DFT results

Calculations on valence-band holes in Ag1 Al1 P2 Se6 (C2) with HSE06+SOC yield a Seebeck coefficient at 900 K (doping 1e+18 per cm³) of 698 μV/K, a Seebeck coefficient at 900 K (doping 1e+19 per cm³) of 500 μV/K, a Seebeck coefficient at 900 K (doping 1e+20 per cm³) of 310 μV/K and a Seebeck coefficient at 900 K (doping 1e+21 per cm³) of 149 μV/K.

Calculations on free carriers (electrons) in strontium tantalum gallium silicate (P321) with HSE06+SOC yield a Seebeck coefficient at 900 K (doping 1e+18 per cm³) of -617 μV/K, a Seebeck coefficient at 900 K (doping 1e+19 per cm³) of -420 μV/K, a Seebeck coefficient at 900 K (doping 1e+20 per cm³) of -233 μV/K and a Seebeck coefficient at 900 K (doping 1e+21 per cm³) of -84 μV/K.

Calculations on electrons in RbNaMgP2O7 (Cmc21) with r2SCAN+SOC yield a Seebeck coefficient at 900 K (doping 1e+18 per cm³) of -563 μV/K, a Seebeck coefficient at 900 K (doping 1e+19 per cm³) of -366 μV/K and a Seebeck coefficient at 900 K (doping 1e+20 per cm³) of -180 μV/K.

Calculations on holes in BaSrGa4O8 (Imm2) with HSE06+SOC yield a Seebeck coefficient at 600 K (doping 1e+18 per cm³) of 827 μV/K, a Seebeck coefficient at 600 K (doping 1e+19 per cm³) of 629 μV/K, a Seebeck coefficient at 600 K (doping 1e+20 per cm³) of 431 μV/K and a Seebeck coefficient at 600 K (doping 1e+21 per cm³) of 239 μV/K.